r2SCAN meta-GGA gives scheelite-type CsTcO4 (I41/a) a formation energy of -1.85 eV per atom.

r²SCAN+rVV10 gives CaTlBr₃ (Pnma, No. 62) a formation energy of -1.78 eV per atom.

r2SCAN meta-GGA gives NiCu₂O₄ (Imma, No. 74) a formation energy of -0.83 eV per atom.

r2SCAN meta-GGA gives KCo2P2 (I4/mmm) a formation energy of -0.58 eV per atom.

r2SCAN meta-GGA predicts that V₂BiNaO₆ (P4mm, No. 99) has a formation energy of -2.20 eV per atom.

r2SCAN meta-GGA gives SnLiBO₃ (P1̄, No. 2) a formation energy of -2.16 eV per atom.

r2SCAN meta-GGA predicts that MgCuF₄ (I4₁md, No. 109) has a formation energy of -2.81 eV per atom.

r2SCAN meta-GGA gives B₂C (P4/mmm, No. 123) a formation energy of 0.15 eV per atom.

r2SCAN meta-GGA predicts that GdNaO₂ (I4₁/amd, No. 141) has a formation energy of -2.95 eV per atom.

r2SCAN meta-GGA gives FeLa₂Sb₄ (P4̄2₁m, No. 113) a formation energy of -0.83 eV per atom.

PBE0 predicts that AgRbF₄ (I4/mcm, No. 140) has a formation energy of -1.76 eV per atom.

r²SCAN+rVV10 gives CoMn₂H₅O (I4mm, No. 107) a formation energy of -0.35 eV per atom.